First-principles data

[HSE06] Ti4GaGeN2 (P-6m2) (remark: doubtful: it includes the strain energy of another functional's geometry): enthalpy of formation = -1.28 eV per atom
[AM05] HfZr5C3N3 (No. 156) (remark: doubtful: it includes the strain energy of another functional's geometry): enthalpy of formation = -1.39 eV per atom
[r2SCAN] FeOsC8O8 (C2/m) (remark: doubtful: it includes the strain energy of another functional's geometry): enthalpy of formation = -0.68 eV per atom
[PET-OMat-S (machine-learned potential)] NbW2MoC4 (No. 35): enthalpy of formation = -0.20 eV per atom
[PET-OMat-S (machine-learned potential)] In2Ga2AsSb3 (Pmm2): enthalpy of formation = -0.14 eV per atom
[r2SCAN] LaIr2GeSi (No. 107): enthalpy of formation = -1.00 eV per atom
[optB86b-vdW] BeAg2SnTe3Se (P1) (remark: doubtful: it includes the strain energy of another functional's geometry): enthalpy of formation = -0.18 eV per atom
[MACE-MPA-0 (machine-learned potential)] ordered Hg0.5Zn0.5Se0.375S0.625 (No. 1): enthalpy of formation = -0.46 eV per atom
[HSE06] Ru3AgNi2 (P3m1) (remark: doubtful): enthalpy of formation = 0.14 eV per atom
[LAK] ZrAuIn (No. 216): enthalpy of formation = -0.53 eV per atom
[N12] In2SSe2 (No. 109) (remark: doubtful: it includes the strain energy of another functional's geometry): enthalpy of formation = -0.45 eV per atom
[vdW-DF-cx] KNaLi2Be4P4 (C2/m) (remark: doubtful: it includes the strain energy of another functional's geometry): enthalpy of formation = -0.52 eV per atom